Crystal & Case & Method & Remark & C_Q (e²qQ/h) of ¹⁷O [MHz] \\
\hline
InGaZnO$_{4}$ (amorphous) & O atom (bonded to 3 In and 1 Zn at 2.08 to 2.33 Å), non-defective cell, melt-quench realization 3 & LAK on r2SCAN geometries & such values missed their lab check; a learned potential made the glass & 3.11 \\